When a neutral O vacancy (next to 2 Ti and 1 W) in W2TiVO8 in P2/m (24-atom cell) is calculated with DFT (r2SCAN) (remark: not the ground state), the density of states within about 0.4 eV of the Fermi level is 0.344 states/eV per atom, the spin polarisation near the Fermi level is 46.39 %, the net spin moment of the cell is 8.007 μB and the largest spin moment on one atom is 1.782 μB.
We ran vdW-DF2 on monoclinic SiSn in No. 10 and found that its density of states within about 0.4 eV of the Fermi level is 0.144 states/eV per atom.
We ran rev-vdW-DF2 on neutral boron in an interstitial position (Bᵢ) in rhombohedral Hf₂V₃Co in No. 166 (calculated in a cell of 24 atoms) and found that its density of states within about 0.4 eV of the Fermi level is 1.006 states/eV per atom.
We ran DFT (r2SCAN) on a neutral magnesium-site vacancy (VMg) (site 5 of 5) in hexagonal Mg₁₅Sb in No. 187 (calculated in a cell of 48 atoms) and found that its density of states within about 0.4 eV of the Fermi level is 0.374 states/eV per atom.
We ran DFT (LDA) on a neutral platinum-site vacancy (VPt) in trigonal CoPtNiSi₆ in No. 156 (calculated in a cell of 36 atoms) and found that its density of states within about 0.4 eV of the Fermi level is 0.260 states/eV per atom.
When S substituting for Br in ThBrCl in P21/m (1 in 8) is calculated with optB86b-vdW, the density of states within about 0.4 eV of the Fermi level is 0.484 states/eV per atom.
We ran r2SCAN+SOC on bismuth incorporated on the copper sublattice (BiCu) in infinite-layer SrCuO₂ in No. 123 (on 1 of 8 sublattice sites) (remark: doubtful: the average over energy may be far from the value at the Fermi level itself, and can even change the other way) and found that its density of states within about 0.4 eV of the Fermi level is 0.164 states/eV per atom.
When a neutral silver-site vacancy (VAg) in cubic SrPd₄Ag in No. 216 (calculated in a cell of 24 atoms) is calculated with HSEsol, the density of states within about 0.4 eV of the Fermi level is 0.488 states/eV per atom.